DFT results

* Imma SiB3(010) on I4/m Ba2CaWO6(112): r2SCAN+rVV10 with HSE06 band edges VBO (SiB3 − Ba2CaWO6) 2.06 eV, CBO (SiB3 − Ba2CaWO6) 0.01 eV